DFT results

PBEsol predicts that the (11-20) facet of millerite (nickel monosulfide) (18.8 Å film) has a specific surface energy of 0.8 J/m^2.

PET-OMat-S+D3(BJ) (machine-learned potential) predicts that the (0001) surface of beta-Si3N4 [P63/m] (5.8 Å film) has a specific surface energy of 3.0 J/m^2. In the lab, Si3N4 (phase not stated) shows a mean surface energy of 1.8 J/m² (clean powder).

r²SCAN gives the (100) facet of monoclinic ZnMg₄S₅ [C2/m] (21.2 Å film) (remark: doubtful: it includes the strain energy of another functional's geometry) a specific surface energy of 1.2 J/m^2.

PW91 predicts that the (110) facet of orthorhombic MoTiSi₄ [F222] (8.2 Å film) (remark: doubtful: it includes the strain energy of another functional's geometry) has a specific surface energy of 2.3 J/m^2.

PBEsol gives the (100) surface of ε-Ag3Sn [Pmmn] (7.2 Å film) a specific surface energy of 0.8 J/m^2.

MACE-MPA-0 (machine-learned potential) predicts that the (001) facet of pyrite-type stannic oxide (10.2 Å film) has a specific surface energy of 1.4 J/m^2.

PBE predicts that the (001) surface of cerussite (PbCO3) [Pnma] (12.8 Å film) has a specific surface energy of 0.2 J/m^2.

MEAM (force field) predicts that the (110) surface of CoNiAl2 [P4/mmm] (6.1 Å film) has a specific surface energy of 1.5 J/m^2.

r²SCAN gives the (100) surface of SrCu2O3 [Cmmm] (3.9 Å film) (remark: doubtful: it includes the strain energy of another functional's geometry) a specific surface energy of 1.0 J/m^2.

PBEsol gives the (100) facet of orthorhombic Al₃NiRu₂ [Cmmm] (8.2 Å film) a specific surface energy of 2.5 J/m^2.

LDA predicts that the (10-11) surface of OsPt4 [R-3m] (4.8 Å film) (remark: doubtful: it includes the strain energy of another functional's geometry) has a specific surface energy of 2.6 J/m^2.

r²SCAN+rVV10 gives the (100) facet of orthorhombic RuC₂ [Pmmn] (6.4 Å film) (remark: doubtful: it includes the strain energy of another functional's geometry) a specific surface energy of 3.5 J/m^2.

PET-OMAD-S (machine-learned potential) gives the (11-20) surface of AlB2P2As [P3m1] (7.0 Å film) a specific surface energy of 1.1 J/m^2.

PET-OMat-S (machine-learned potential) gives the (001) facet of orthorhombic Sn₄Pd [Ccce] (9.8 Å film) a specific surface energy of 0.6 J/m^2.

PBE predicts that the (11-20) facet of rhombohedral NbTaLi₂O₆ [R-3] (10.3 Å film) (remark: doubtful: it includes the strain energy of another functional's geometry) has a specific surface energy of 0.9 J/m^2.

WC predicts that the (001) surface of AgAl [I41/amd] (10.5 Å film) (remark: doubtful: it includes the strain energy of another functional's geometry) has a specific surface energy of 1.1 J/m^2.